Task: estimate the HISS result for Sr$_{2}$N$_{2}$Cl (space group No. 15) (at the lattice parameters of Ba$_{2}$N$_{2}$Cl) (remark: doubtful: a missing or small moment may come from starting with too little spin, or none).
Answer: computed band gap 0.00 eV

Q: What does r2SCAN give for CsRb3TeHI (space group Imm2) (+1.5% shear strain between [100] and [010])?
A: The energy relative to the unstrained cell is 0.180 meV/atom and the shear stress is 0.089 GPa.

Q: What does PBEsol give for Al$_{3}$RuMn$_{2}$ (space group No. 123)?
A: The magnetic moment is 0.68 μB/atom.

Q: What does PBEsol give for ScLiO$_{2}$ (space group No. 122)?
A: The electron effective mass is 0.99 m_e.

Q: What does rVV10 give for Sc$_{4}$O$_{4}$I$_{3}$Br (space group No. 8)?
A: The volume is 22.0 Å³/atom.

Task: estimate the HSE06 result for GaIn$_{4}$NAs$_{4}$ (space group No. 82).
Answer: volume 24.2 Å³/atom

Q: What does PBEsol give for CdAg$_{2}$GeSeTe$_{3}$ (space group No. 8) ([100] axis strained uniaxially by -1%)?
A: The lowest optical phonon at the zone centre (negative if imaginary) is 26.82 cm⁻¹.

Task: estimate the r2SCAN result for TaNb$_{2}$ (space group No. 12) ([100] axis strained uniaxially by +1.5%).
Answer: longest distance from Ta to its first shell of neighbours 2.896 Å

Task: estimate the r²SCAN+D3(BJ) result for chalcopyrite AlCuSe$_{2}$ (remark: without LO-TO splitting).
Answer: highest zone-center phonon 374 cm-1

Q: What does PET-MAD-S 1.6 (machine-learned potential) give for ScTiMo4 (space group F-43m)?
A: The volume is 17.4 Å³/atom.

Task: estimate the r2SCAN result for LiNaS (space group No. 216).
Answer: electron effective mass 0.37 m_e

Q: What does HISS+SOC give for In$_{2}$Sb (space group No. 194)?
A: The computed band gap is 0.00 eV.